Calculated properties

Q: What does r2SCAN+rVV10 give for BaCu4As2 [R-3m]?
A: The enthalpy of formation is -0.41 eV per atom.

Q: What does r2SCAN+rVV10 give for Hg3Br2 [C2/m]?
A: The enthalpy of formation is -0.38 eV per atom.

Q: What does r2SCAN+rVV10 give for HfTaB4 [P6/mmm]?
A: The enthalpy of formation is -0.91 eV per atom.

Q: What does r2SCAN+rVV10 give for Eu2SnBr6 [P-3m1]?
A: The enthalpy of formation is -1.78 eV per atom.

Q: What does optB86b-vdW give for AuSnAs [Cc]?
A: The enthalpy of formation is -0.11 eV per atom.

Task: estimate the DFT (r2SCAN) result for MgHfOs2 [Fm-3m].
Answer: enthalpy of formation -0.14 eV per atom

Task: estimate the r2SCAN+U result for Li2CrO3 [Cmc21].
Answer: enthalpy of formation -2.17 eV per atom

Task: estimate the r2SCAN+D4 result for VNICl3 [P-1].
Answer: enthalpy of formation -0.84 eV per atom

Q: What does DFT (r2SCAN) give for TmPt2Al [Fm-3m]?
A: The enthalpy of formation is -1.14 eV per atom.

Task: estimate the r2SCAN+rVV10 result for TbO(OH) [P21/m].
Answer: enthalpy of formation -2.93 eV per atom

Task: estimate the DFT (r2SCAN) result for ZnBe(CN2)2 [C222].
Answer: enthalpy of formation -0.35 eV per atom

Task: estimate the optB86b-vdW result for NbSe3 [P21/m].
Answer: enthalpy of formation -0.68 eV per atom

Q: What does DFT (PBEsol) give for SmBiV2O8 [I-4m2]?
A: The enthalpy of formation is -2.54 eV per atom.

Q: What does r2SCAN+rVV10 give for Cs6AgPb8 [R-3]?
A: The enthalpy of formation is -0.28 eV per atom.

Q: What does r2SCAN+U give for NiMnI4 [Imma]?
A: The enthalpy of formation is -0.56 eV per atom.

Task: estimate the DFT (r2SCAN) result for YAg2Cd [Fm-3m].
Answer: enthalpy of formation -0.29 eV per atom